According to OFR2, the tetragonal Ta₅Nb₄Pt(1 0 1) surface (#123) (9.6 Å thick layer) has a calculated band gap of 0.00 eV.

At the MVS level, tetragonal CrNi₂ (#139) shows a calculated band gap of 0.00 eV.

At the HSE06 hybrid DFT level, the (100) surface of Cs2PtHgBr6 (I4/mmm) (7.8 Å film) shows a calculated band gap of 2.80 eV.

At the HSEsol level, the (100) surface of Ga5As2Sb3 (I-4m2) (8.4 Å film) shows a calculated band gap of 1.09 eV.